Computed values

[r²SCAN+rVV10] TlTa7Mo2N10 [P-6m2] (remark: with most of the surface rearranged): mean surface energy of the equilibrium morphology = 0.30 J m⁻², Wulff area ratio A_{hkl}/A_total for the dominant form = 93 %, equilibrium morphology flatness = 24.73, degree of elongation of the equilibrium particle shape = 1, particle sphericity from the Wulff construction = 0.26
[r²SCAN+rVV10] tetragonal BaB2S [P4/mmm]: mean surface energy of the equilibrium morphology = 0.62 J m⁻², Wulff area ratio A_{hkl}/A_total for the dominant form = 64 %, equilibrium morphology flatness = 3.57, degree of elongation of the equilibrium particle shape = 1, particle sphericity from the Wulff construction = 0.69, formation energy at a particle size of 5 nm = -1.117 eV/atom
[r²SCAN+U] rhombohedral Ca2Fe2O5 [R-3m]: mean surface energy of the equilibrium morphology = 0.72 J m⁻², Wulff area ratio A_{hkl}/A_total for the dominant form = 70 %, equilibrium morphology flatness = 1.25, degree of elongation of the equilibrium particle shape = 1, particle sphericity from the Wulff construction = 0.84, formation energy at a particle size of 5 nm = -2.293 eV/atom
[DFT (r2SCAN)] orthorhombic NbVO4 [Cmmm]: mean surface energy of the equilibrium morphology = 1.03 J m⁻², Wulff area ratio A_{hkl}/A_total for the dominant form = 40 %, equilibrium morphology flatness = 1.53, degree of elongation of the equilibrium particle shape = 1.06, formation energy at a particle size of 5 nm = -2.687 eV/atom
[DFT (r2SCAN)] hexagonal Ti6C5Sb [P63/mmc]: mean surface energy of the equilibrium morphology = 1.52 J m⁻², Wulff area ratio A_{hkl}/A_total for the dominant form = 54 %, equilibrium morphology flatness = 2.63, degree of elongation of the equilibrium particle shape = 1, particle sphericity from the Wulff construction = 0.78, formation energy at a particle size of 5 nm = -0.738 eV/atom
[DFT (r2SCAN)] monoclinic ZrTiNb2N5 [Cm]: mean surface energy of the equilibrium morphology = 1.31 J m⁻², equilibrium morphology flatness = 1.05, degree of elongation of the equilibrium particle shape = 1.07, particle sphericity from the Wulff construction = 0.83, formation energy at a particle size of 5 nm = -1.334 eV/atom
[r²SCAN+rVV10] orthorhombic Sc3Te4 [Cmmm]: mean surface energy of the equilibrium morphology = 0.54 J m⁻², Wulff area ratio A_{hkl}/A_total for the dominant form = 60 %, equilibrium morphology flatness = 1.02, degree of elongation of the equilibrium particle shape = 1.13, particle sphericity from the Wulff construction = 0.86, formation energy at a particle size of 5 nm = -1.304 eV/atom
[DFT (r2SCAN)] Sc6HfB8N2Cl [R3m]: mean surface energy of the equilibrium morphology = 0.90 J m⁻², Wulff area ratio A_{hkl}/A_total for the dominant form = 74 %, equilibrium morphology flatness = 5.84, degree of elongation of the equilibrium particle shape = 1, formation energy at a particle size of 5 nm = -1.151 eV/atom